Calculations on CoNbAl6 (C2/m) with LDA yield a density of 4.554 g/cm³, a mean distance to the nearest neighbour of 2.608 Å, a lattice constant a of 8.939 Å, a lattice constant b of 3.775 Å, a lattice constant c of 7.434 Å and a β of the conventional cell of 114.2 °. Calculations on In3AlAs3P (R3m) with PBEsol yield a density of 4.984 g/cm³, a mean distance to the nearest neighbour of 2.527 Å, a lattice constant a of 4.196 Å, a lattice constant c of 41.11 Å and a mean distance from the P site to its 4 nearest neighbours of 2.511 Å. With PBE, we obtain for Fe2Co7Mn (P3m1) (remark: doubtful) a density of 8.794 g/cm³, a mean distance to the nearest neighbour of 2.459 Å, a lattice constant a of 2.489 Å, a lattice constant c of 20.38 Å and a mean distance from the Mn site to its 12 nearest neighbours of 2.462 Å. With PBEsol, we obtain for Cu (Fm-3m) a density of 9.336 g/cm³, a mean distance to the nearest neighbour of 2.519 Å, a lattice constant a of 3.562 Å and a mean distance from the Cu site to its 12 nearest neighbours of 2.519 Å. When Cu (Fm-3m) is measured, the density is 8.96 g/cm³ (fc cubic, 293 K) and a = 3.61 Å (cubic). Calculations on Hf3Co3Ge2Si (P-62m) with PBEsol yield a density of 11.35 g/cm³, a mean distance to the nearest neighbour of 2.497 Å, a lattice constant a of 6.296 Å, a lattice constant c of 3.775 Å and a mean distance from the Hf site to its 15 nearest neighbours of 2.936 Å. Calculations on barium disilicide (I4/mmm) with PBE yield a density of 4.445 g/cm³, a mean distance to the nearest neighbour of 2.868 Å, a lattice constant a of 3.523 Å, a lattice constant c of 11.65 Å and a shortest distance from Ba to another atom of 3.338 Å. Experiment gives BaSi2 (orthorhombic BaSi2 type, Pnma) a density of 3.54 g/cm³. With PBEsol, we obtain for MgMnTe2 (P3m1) (remark: not the ground state) a density of 4.361 g/cm³, a mean distance to the nearest neighbour of 2.717 Å, a lattice constant a of 4.497 Å, a lattice constant c of 7.269 Å and a mean distance from the Mn site to its 4 nearest neighbours of 2.712 Å. With PBE, we obtain for vacancy-ordered double perovskite rubidium hexabromoplatinate a density of 4.520 g/cm³, a mean distance to the nearest neighbour of 2.794 Å, a lattice constant a of 10.75 Å and a mean distance from the Pt site to its 6 nearest neighbours of 2.505 Å. When it is measured, a = 10.41 Å (K2PtCl6 type, cubic, X-ray powder diffraction). Calculations on Cu3AgBr4 (P-43m) with r2SCAN yield a density of 5.262 g/cm³, a mean distance to the nearest neighbour of 2.489 Å, a lattice constant a of 5.799 Å and a mean distance from the Br site to its 4 nearest neighbours of 2.515 Å. With PBEsol, we obtain for Y2Sc2GaN5 (R3m) a density of 5.615 g/cm³, a mean distance to the nearest neighbour of 2.274 Å, a lattice constant a of 3.262 Å, a lattice constant c of 39.23 Å and a mean distance from the Ga site to its 6 nearest neighbours of 2.212 Å. Calculations on Re2AgIn (P4/mmm) with r2SCAN yield a density of 14.91 g/cm³, a mean distance to the nearest neighbour of 2.736 Å, a lattice constant a of 2.736 Å, a lattice constant c of 8.853 Å and a mean distance from the In site to its 8 nearest neighbours of 2.850 Å. Calculations on CoPd3Si8 (Pmmm) with PBEsol yield a density of 5.615 g/cm³, a mean distance to the nearest neighbour of 2.377 Å, a lattice constant a of 3.902 Å, a lattice constant b of 5.770 Å, a lattice constant c of 7.919 Å and a mean distance from the Pd site to its 8 nearest neighbours of 2.479 Å. Calculations on RuCo3 (P-6m2) with PBE yield a density of 9.821 g/cm³, a mean distance to the nearest neighbour of 2.499 Å, a lattice constant a of 2.583 Å, a lattice constant c of 8.134 Å and a mean distance from the Ru site to its 12 nearest neighbours of 2.576 Å. Calculations on NiCuGe2 (Pnnm) with PBEsol yield a density of 7.793 g/cm³, a mean distance to the nearest neighbour of 2.427 Å, a lattice constant a of 4.895 Å, a lattice constant b of 6.393 Å, a lattice constant c of 3.642 Å and a mean distance from the Ni site to its 8 nearest neighbours of 2.442 Å. With PBEsol, we obtain for hafnium orthosilicate (P21/c) a density of 7.552 g/cm³, a mean distance to the nearest neighbour of 1.826 Å, a lattice constant a of 5.304 Å, a lattice constant b of 4.545 Å, a lattice constant c of 5.278 Å and a β of the conventional cell of 110.7 °. Measurements on HfSiO4 (hafnon, zircon type, I41/amd) find a density of 7 g/cm³. Calculations on Ti4Cr3N7 (C2/m) with PBEsol yield a density of 5.917 g/cm³, a mean distance to the nearest neighbour of 2.045 Å, a lattice constant a of 9.210 Å, a lattice constant b of 4.165 Å, a lattice constant c of 6.582 Å and a β of the conventional cell of 98.03 °. Calculations on Ca2MnCuO6 (P4/mmm) with PBEsol yield a density of 4.693 g/cm³, a mean distance to the nearest neighbour of 2.001 Å, a lattice constant a of 5.285 Å, a lattice constant c of 3.732 Å and a mean distance from the Cu site to its 6 nearest neighbours of 1.897 Å. Calculations on TaVMo2Se8 (P-6m2) with PBE+D3(BJ) yield a density of 7.292 g/cm³, a mean distance to the nearest neighbour of 2.533 Å, a lattice constant a of 3.322 Å, a lattice constant c of 25.16 Å and a mean distance from the V site to its 6 nearest neighbours of 2.487 Å. With PBEsol, we obtain for Mg3Zn4O7 (R3m) (R3m atomic arrangement with 14% mixed pairs) a density of 4.458 g/cm³, a mean distance to the nearest neighbour of 1.973 Å, a lattice constant a of 3.230 Å and a lattice constant c of 55.22 Å. With PBEsol, we obtain for spinel magnesium orthosilicate (uniaxial strain ε = -2.4% along [110]) a density of 3.594 g/cm³, a mean distance to the nearest neighbour of 1.776 Å, a shortest distance from Mg to its first shell of neighbours of 2.037 Å, a longest distance from Mg to its first shell of neighbours of 2.080 Å and a mean transverse strain of 0.560 %. In the lab, unstrained Mg2SiO4 (ringwoodite (γ, spinel), Fd-3m) shows a density of 3.55 g/cm³. Calculations on BaSrTiZrO6 (F-43m) ((001) in-plane biaxial strain of -2.4%) with PBEsol yield a density of 5.971 g/cm³, a mean distance to the nearest neighbour of 2.118 Å, a shortest distance from Sr to its first shell of neighbours of 2.792 Å, a longest distance from Sr to its first shell of neighbours of 2.848 Å and a strain normal to the (001) plane of 1.485 %. With r2SCAN, we obtain for copper antimony disulfide (R3m) a density of 4.749 g/cm³, a mean distance to the nearest neighbour of 2.360 Å, a lattice constant a of 3.717 Å, a lattice constant c of 21.87 Å and a mean distance from the S site to its first shell of neighbours of 2.233 Å. In the lab, CuSbS2 (chalcostibite, Pnma) shows a density of 4.959 g/cm³ (natural mineral, specific gravity). With PBE, we obtain for Sn2HfSiO8 (C2) a density of 3.793 g/cm³, a mean distance to the nearest neighbour of 1.819 Å, a lattice constant a of 7.931 Å, a lattice constant b of 7.889 Å, a lattice constant c of 8.004 Å and a β of the conventional cell of 90.61 °. Calculations on KBiTi2O6 (I-42m) with PBEsol yield a density of 6.283 g/cm³, a mean distance to the nearest neighbour of 2.073 Å, a lattice constant a of 5.434 Å, a lattice constant c of 7.874 Å and a mean distance from the Bi site to its 12 nearest neighbours of 2.742 Å. As measured, K0.5Bi0.5TiO3 (alloy, tetragonal, P4mm) has a density of 5.77 g/cm³ (ceramic, 298 K, X-ray density, powder XRD Rietveld). With PBEsol, we obtain for C15 MgZn2 (Fd-3m) a density of 5.380 g/cm³, a mean distance to the nearest neighbour of 2.715 Å, a lattice constant a of 7.261 Å and a mean distance from the Zn site to its 6 nearest neighbours of 2.567 Å. Measurements on MgZn2 (η', distorted Ni2In (B8_2) type, P21/m) find a density of 4.34 g/cm³ (density from lattice constants, precipitate in Al-Zn-Mg alloy, electron diffraction). Calculations on cubic perovskite lead zirconium oxide (Pmmm initial structure) with PBEsol yield a density of 8.144 g/cm³, a mean distance to the nearest neighbour of 2.238 Å, a lattice constant a of 4.134 Å and a shortest distance from Pb to another atom of 2.923 Å. Measurements on it find a density of 7.9826 g/cm³ (cubic perovskite, 520 K, X-ray density from lattice constant) and a = 4.15 Å (cubic, 573 K). Calculations on In4LiF5 (R-3m) with PBEsol yield a density of 6.188 g/cm³, a mean distance to the nearest neighbour of 2.480 Å, a lattice constant a of 3.139 Å, a lattice constant c of 52.96 Å and a mean distance from the In site to its 6 nearest neighbours of 2.653 Å. Calculations on anti-Ruddlesden-Popper Sr4Sb2O (I4/mmm) with PBE yield a density of 4.646 g/cm³, a mean distance to the nearest neighbour of 2.872 Å, a lattice constant a of 5.007 Å, a lattice constant c of 17.39 Å and a mean distance from the Sr site to its first shell of neighbours of 2.647 Å. With r2SCAN, we obtain for ordered Ga0.5Al0.5Sb (P-4m2) a density of 4.842 g/cm³, a mean distance to the nearest neighbour of 2.664 Å, a lattice constant a of 4.356 Å, a lattice constant c of 6.150 Å and a mean distance from the Sb site to its 4 nearest neighbours of 2.666 Å. Calculations on ZrNb2Mo3N6 (P3m1) with r2SCAN yield a density of 8.444 g/cm³, a mean distance to the nearest neighbour of 2.198 Å, a lattice constant a of 2.915 Å, a lattice constant c of 17.34 Å and a mean distance from the Zr site to its 6 nearest neighbours of 2.308 Å. With PBE, we obtain for Tl3As5O9 (P31m) a density of 4.961 g/cm³, a mean distance to the nearest neighbour of 1.923 Å, a lattice constant a of 8.680 Å, a lattice constant c of 5.806 Å and a mean distance from the Tl site to its 7 nearest neighbours of 3.120 Å. With PBEsol, we obtain for tantalum monocarbide (P63mc) a density of 11.64 g/cm³, a mean distance to the nearest neighbour of 2.069 Å, a lattice constant a of 3.403 Å, a lattice constant c of 21.95 Å and a mean distance from the Ta site to its 4 nearest neighbours of 2.076 Å. In experiments on TaC (fcc, Fm-3m), the density is 14.5 g/cm³.